DFT results

the product complex of the gas-phase abstraction MoOF4 + CH3 → MoOF3 + CH3F, doublet by PBE0-D3(BJ)//ωB97X-D3(BJ) (remark: not checked against measurements) -> enthalpy relative to the separated reactants at 298 K -92.3 kJ mol⁻¹
the reactant complex of the gas-phase abstraction Cu(dmap)2 + H → Cu(CH3N(CH3)CHCH(CH3)O)(dmap) + H2, singlet; dmap: 1-dimethylamino-2-propoxide by PBE0-D3(BJ)//ωB97X-D3(BJ) (remark: not checked against measurements) -> enthalpy relative to the separated reactants at 298 K -61.7 kJ mol⁻¹
entrance-channel complex of the gas-phase Ru(C6H6) + Si(OH)4 → RuH(OSi(OH)3)(C6H6) reaction, triplet; second reactant: a molecular model of a silanol, in a model with no Si-H; surface modeled: silica by r2SCAN-D4//ωB97X-D3(BJ) (ωB97X-V for some structures) (remark: not checked against measurements) -> enthalpy relative to the separated reactants at 298 K -83.6 kJ mol⁻¹
product complex of the gas-phase abstraction Pt(CH3)2(cod) + OH → Pt(cyclo[CH2CH2CHCHCH2CHCHCH])(CH3)2 + H2O, doublet; cod: 1,5-cyclooctadiene by PW6B95-D3(BJ)//ωB97X-D3(BJ) (remark: not checked against measurements) -> enthalpy relative to the separated reactants at 298 K -142.4 kJ mol⁻¹
product complex of the gas-phase silylation Mo(CH2CHCH2)Cp(CO)2 + Si2H6 → Mo(SiH3)Cp(CO)2 + SiH3CH2CHCH2, singlet by PW6B95-D3(BJ)//ωB97X-D3(BJ) (remark: not checked against measurements) -> enthalpy relative to the separated reactants at 298 K -38.9 kJ mol⁻¹
complexed product pair [WHCl4···SiCl(NH2)3] from the reaction of WCl5 with SiH(NH2)3 in the gas phase, doublet; second reactant: a molecular model of a hydride on nitride; surface modeled: silicon nitride by PBE0-D3(BJ)//ωB97X-D3(BJ) (remark: not checked against measurements; strong spin-orbit coupling is left out) -> enthalpy relative to the separated reactants at 298 K -127.5 kJ mol⁻¹
product complex of the gas-phase silylation Ir(EtCp)(cod) + SiH4 → Ir(SiH3)(cod) + EtCpH, singlet; EtCpH: 1-ethylcyclopentadiene, cod: 1,5-cyclooctadiene by PBE0-D3(BJ)//ωB97X-D3(BJ) (remark: not checked against measurements) -> enthalpy relative to the separated reactants at 298 K -20.3 kJ mol⁻¹
entrance-channel complex of the gas-phase Mo(CO)5 + SiF(OH)(OSiH3)2 → MoH(OSiF(OSiH3)2)(CO)5 reaction, singlet; second reactant: a molecular model of a silanol beside a fluoride; surface modeled: silica by ωB97M-V//ωB97X-D3(BJ) (remark: not checked against measurements) -> enthalpy relative to the separated reactants at 298 K -84.8 kJ mol⁻¹
reactant-side complex (gas-phase oxidative addition, Co(CO)3 + SiH2Cl2 → CoH(SiHCl2)(CO)3), doublet by r2SCAN-D4//ωB97X-D3(BJ) (remark: not checked against measurements) -> enthalpy relative to the separated reactants at 298 K -44.6 kJ mol⁻¹
product complex of the gas-phase reaction Si(CH3)2(N(CH3)2)2 + Si(OCH3)(OSiH3)3 → Si(CH3)2(OCH3)(N(CH3)2) + Si(OSiH3)3(N(CH3)2), singlet; second reactant: a molecular model of a methoxy group; surface modeled: silica by PBE0-D3(BJ)//ωB97X-D3(BJ) (remark: not checked against measurements) -> enthalpy relative to the separated reactants at 298 K -33.0 kJ mol⁻¹
reactant complex of the gas-phase ligand exchange Ir(acac)(cod) + AlH3 → IrH(cod) + AlH2(acac), singlet; acac: acetylacetonate, cod: 1,5-cyclooctadiene by PW6B95-D3(BJ)//ωB97X-D3(BJ) (remark: not checked against measurements) -> enthalpy relative to the separated reactants at 298 K -81.0 kJ mol⁻¹
reactant-side complex (gas-phase ligand exchange, ZrCl4 + Al(CH3)3 → Zr(CH3)Cl3 + Al(CH3)2Cl), singlet by r2SCAN-D4//ωB97X-D3(BJ) (remark: not checked against measurements) -> enthalpy relative to the separated reactants at 298 K -69.1 kJ mol⁻¹
product adduct in the gas-phase ligand-exchange reaction of BCl3 with AlH3 to give BHCl2 and AlH2Cl, singlet by ωB97M-V//ωB97X-D3(BJ) (remark: not checked against measurements) -> enthalpy relative to the separated reactants at 298 K -192.3 kJ mol⁻¹
pre-reaction complex of the gas-phase insertion GaF3 + SiF2 → Ga(SiF3)F2, singlet by PBE0-D3(BJ)//ωB97X-D3(BJ) (remark: not checked against measurements) -> enthalpy relative to the separated reactants at 298 K -95.9 kJ mol⁻¹
reactant-side complex (gas-phase ligand exchange, SiH(CH3)3 + AlH3 → SiH2(CH3)2 + AlH2(CH3)), singlet by r2SCAN-D4//ωB97X-D3(BJ) (remark: not checked against measurements) -> enthalpy relative to the separated reactants at 298 K -46.4 kJ mol⁻¹
GaF3···SiH3N(CH3)2 reactant complex on the gas-phase ligand-exchange pathway to Ga(N(CH3)2)F2 + SiH3F, singlet by ωB97M-V//ωB97X-D3(BJ) (remark: not checked against measurements) -> enthalpy relative to the separated reactants at 298 K -159.1 kJ mol⁻¹
reactant complex of the gas-phase reaction HfCp2Cl2 + SiH(OSiH3)3 → HfHCp2Cl + SiCl(OSiH3)3, singlet; second reactant: a molecular model of a hydride; surface modeled: silica by PBE0-D3(BJ)//ωB97X-D3(BJ) (remark: not checked against measurements) -> enthalpy relative to the separated reactants at 298 K -27.7 kJ mol⁻¹
reactant complex of the gas-phase reaction Mo(cyclo[CH2CHCHCHCHCHCH])(CO)2 + SiH(OSiH3)3 → MoH(cyclo[CH2CHCHCHCHCHCH])(Si(OSiH3)3)(CO)2, singlet; second reactant: a molecular model of a hydride; surface modeled: silica by ωB97M-V//ωB97X-D3(BJ) (remark: not checked against measurements) -> enthalpy relative to the separated reactants at 298 K -84.4 kJ mol⁻¹
reactant complex of the gas-phase protolysis Ir(acac)(CO)2 + CH3OH → Ir(CH3O)(CO)2 + Hacac, singlet; Hacac: acetylacetone (enol), acac: acetylacetonate by PBE0-D3(BJ)//ωB97X-D3(BJ) (remark: not checked against measurements) -> enthalpy relative to the separated reactants at 298 K 20.0 kJ mol⁻¹
reactant adduct of the vapor-phase abstraction step TiCl4 + CH3 → TiCl3 + CH3Cl, doublet by ωB97M-V//ωB97X-D3(BJ) (remark: not checked against measurements) -> enthalpy relative to the separated reactants at 298 K -3.0 kJ mol⁻¹
the reactant complex of the gas-phase ligand exchange Nb((CH3)3CN)(N(CH3)2)3 + AlCl3 → Nb((CH3)3CN)(N(CH3)2)2Cl + Al(N(CH3)2)Cl2, singlet by PBE0-D3(BJ)//ωB97X-D3(BJ) (remark: not checked against measurements) -> enthalpy relative to the separated reactants at 298 K -199.3 kJ mol⁻¹
pre-abstraction complex for Nb(CH3O)5 + H → Nb(CH3O)4(HCHO) + H2 (gas phase), doublet by ωB97M-V//ωB97X-D3(BJ) (remark: not checked against measurements) -> enthalpy relative to the separated reactants at 298 K 1.0 kJ mol⁻¹
reactant-side complex (gas-phase oxidative addition, Co(CO)3 + Si2H6 → Co(SiH3)2(CO)3), doublet by ωB97M-V//ωB97X-D3(BJ) (remark: not checked against measurements) -> enthalpy relative to the separated reactants at 298 K -54.0 kJ mol⁻¹
entrance-channel complex of the protolysis Zn(C2H5)2(g) + CH3CH(CH3)OH(g) → Zn(CH3CH(CH3)O)(C2H5)(g) + C2H6(g), singlet by PW6B95-D3(BJ)//ωB97X-D3(BJ) (remark: not checked against measurements) -> enthalpy relative to the separated reactants at 298 K -28.9 kJ mol⁻¹
product adduct in the gas-phase ligand-exchange reaction of TiF4 with Si2H6 to give TiHF3 and SiH3SiH2F, singlet by PW6B95-D3(BJ)//ωB97X-D3(BJ) (remark: not checked against measurements) -> enthalpy relative to the separated reactants at 298 K 53.2 kJ mol⁻¹
intermediate of the gas-phase ligand exchange IrCp(CO)2 + AlCl3 → IrCl(CO)2 + AlCpCl2, singlet, with both the old and the new bonds by PBE0-D3(BJ)//ωB97X-D3(BJ) (remark: not checked against measurements) -> enthalpy relative to the separated reactants at 298 K -24.9 kJ mol⁻¹
pre-reaction complex of the gas-phase insertion MoOCl4 + SiH2 → MoO(SiH2Cl)Cl3, singlet by ωB97M-V//ωB97X-D3(BJ) (remark: not checked against measurements) -> enthalpy relative to the separated reactants at 298 K -85.3 kJ mol⁻¹
intermediate of the gas-phase ligand exchange Pt(CH3)3Cp + AlH3 → PtH(CH3)2Cp + AlH2(CH3), singlet, with both the old and the new bonds by ωB97M-V//ωB97X-D3(BJ) (remark: not checked against measurements) -> enthalpy relative to the separated reactants at 298 K -18.9 kJ mol⁻¹
product complex of the gas-phase protolysis Pt(MeCp)(CH3)3 + HCOOH → Pt(HCOO)(CH3)3 + MeCpH, singlet; MeCpH: 1-methylcyclopentadiene by r2SCAN-D4//ωB97X-D3(BJ) (remark: not checked against measurements) -> enthalpy relative to the separated reactants at 298 K -41.8 kJ mol⁻¹
prereaction complex for gas-phase formation of Ti(OOH)Br3 and HBr from TiBr4 and H2O2 by protonolysis, singlet by r2SCAN-D4//ωB97X-D3(BJ) (remark: not checked against measurements) -> enthalpy relative to the separated reactants at 298 K -34.5 kJ mol⁻¹
product complex of the gas-phase silylation Rh(hfac)(CO)2 + SiH4 → Rh(SiH3)(CO)2 + Hhfac, singlet; Hhfac: hexafluoroacetylacetone (enol), hfac: hexafluoroacetylacetonate by PW6B95-D3(BJ)//ωB97X-D3(BJ) (remark: not checked against measurements) -> enthalpy relative to the separated reactants at 298 K 40.4 kJ mol⁻¹
the reactant complex of the gas-phase reaction Hf(CH3O)3Cp + HOSiH2OSiH2OH → Hf(OSiH2OSiH2OH)(CH3O)2Cp + CH3OH, singlet; second reactant: a molecular model of a pair of neighbouring silanols; surface modeled: silica by PW6B95-D3(BJ)//ωB97X-D3(BJ) (remark: not checked against measurements) -> enthalpy relative to the separated reactants at 298 K -72.9 kJ mol⁻¹